According to PBE, ordered ZnSe0.5Te0.5 (#156) has a Debye temperature from elastic constants of 213.9 K.